crystal & space group & method & result \\
\hline
Mg2Pd6BP & P-1 & DFT-r2SCAN & mean Bader charge (Mg) 1.60 e; mean Bader charge (Pd) -0.53 e; mean Bader charge (B) 0.18 e; mean Bader charge (P) -0.23 e \\
RuMgY$_2$C & P4/mmm & DFT-r2SCAN & mean interband ε2 from 800 to 2500 nm 23 \\
AlAuAgCu & F-43m & DFT-r2SCAN & bulk modulus 140 GPa \\
AmNaO$_2$ & I4$_1$/amd & DFT-r2SCAN & net magnetic moment 1.50 μB/atom \\
GaZnPtCo & F-43m & DFT-r2SCAN & electrons per atom (filled shells, Ga 4s) 1.3; band centre from the Fermi level (filled shells, Ga 4s) -7.77 eV; electrons per atom (filled shells, Ga 4p) 2.8; band centre from the Fermi level (filled shells, Ga 4p) -4.35 eV \\
Ga$_3$RuLa$_4$ & Pmm2 & DFT-r2SCAN & magnetisation 0.027 T; spin polarisation at Fermi level 0.0 % \\
Li$_3$TeS$_3$Br & R3m & DFT-r2SCAN & quadrupole coupling size (Br) 33.2 MHz; highest NQR line (Br) 16.6 MHz \\
TiCrBr$_6$ & C2/c & r2SCAN+U+rVV10 & nearest neighbours (Cr–Br) 2.51 Å; nearest neighbours (Ti–Br) 2.57 Å \\
BaLaAuTeS2 & Cmcm & r2SCAN+rVV10 & formation energy -1.73 eV/atom \\
InAg$_2$YS$_4$ & Imma & DFT-r2SCAN & electron mass (along a) 0.25 m_e; electron mass (along c) 0.29 m_e; electron mass (along b) 0.38 m_e \\
Bi$_2$La$_4$TeSe & P2/m & r2SCAN+rVV10 & bulk modulus 59 GPa \\
SnZr$_3$ & Pm-3m & DFT-r2SCAN & bulk modulus 105 GPa \\